First-principles data

WC gives NbTaGe [Fmmm, orthorhombic] a density of states within about 0.2 eV of the Fermi level of 0.646 states/eV per atom.

optB88-vdW gives ZrHfSe₂Te₂ [Cm, monoclinic] a density of states within about 0.2 eV of the Fermi level of 0.166 states/eV per atom.

PBEsol on HSE06 bands + spin-orbit coupling gives Sc3InN4 [Pm-3m] (-1% uniaxial strain along [111]) an electron mobility at 300 K (mean over directions) of 341.6 cm²/(V s), an electron mobility at 300 K (along the stress) of 351.5 cm²/(V s), an electron mobility at 300 K (across the stress, on average) of 336.6 cm²/(V s), a hole mobility at 300 K (mean over directions) of 223.1 cm²/(V s), a hole mobility at 300 K (along the stress) of 217.2 cm²/(V s) and a hole mobility at 300 K (across the stress, on average) of 226.1 cm²/(V s).

BEEF-vdW gives AuLa₂ [Immm, orthorhombic] a density of states within about 0.4 eV of the Fermi level of 1.653 states/eV per atom.

r²SCAN predicts that Zn₃S₂Te [Imm2, orthorhombic] has an energy of formation of -0.81 eV per atom.

PBEsol gives Ge2Si7C [R3m] a lowest optical phonon at the zone centre (negative if imaginary) of 60.07 cm⁻¹.

r²SCAN gives Rh₃Nb₂W [P4/mmm, tetragonal] a density of states within about 0.2 eV of the Fermi level of 0.743 states/eV per atom.

LDA predicts that Mg5CdO6 [P-6m2] has a volume of 11.8 Å³ per atom.